Computed values

Calculations on interstitial N near the interface of SiO2 on Si3N4 (1.2 Å into the amorphous SiO2 from interface 1, bonded to 1 N at charge +3, bonded to 3 Si at charge -3) with HSE (remark: one site in one model; shallow levels aren't counted; includes a wider rearrangement of the stack; its rebonding leaves an atom further out short of a bond; the defect moves or rebonds away from this site; its depth differs with its charge) yield a stable charge state at the VBM of amorphous Si3N4 of 2 e and a most stable charge state when E_F lies at the CBM of a-Si3N4 of -3 e.